We ran DFT-r2SCAN on NaCuO2 in C2/m and found that its electron effective mass in the lightest direction is 0.52 m_0, its effective electron mass mn* in the direction of largest mass is 5.83 m_0, its conduction-band density of states effective mass is 2.03 m_0, its energy of the next band above the CBM at the same k-point, relative to the CBM is 5.00 eV, its minimum energy separation to the next conduction band for states near the CBM is 5.00 eV and its mh* along the lightest direction is 1.79 m_0.